DFT results

Task: estimate the GGA-PBEsol result for δ-TiH2 (space group Fm-3m).
Answer: ρ 3.954 g/cm³, average distance from each atom to its closest neighbor 1.895 angstrom, lattice parameter a 4.376 angstrom and mean Ti-site bond distance (CN = 8) 1.895 angstrom
Measurements on TiH2 (Fm-3m) find a density of 3.75 g/cm³ (fcc) and a = 4.475 Å (cubic, 300 K).